Simulation summary

1. LiMgN (Pnma): r2SCAN meta-GGA cell volume per atom 10.3 Å³/atom
2. SrRb₃IO₆ (C2/m): r2SCAN meta-GGA cell volume per atom 19.2 Å³/atom
3. Au₄Sb₄P₈IF₄₇ (P1): HSE06+D3 cell volume per atom 16.8 Å³/atom
4. GdBi17Te17Se18S (Cm): r2SCAN+rVV10 cell volume per atom 32.1 Å³/atom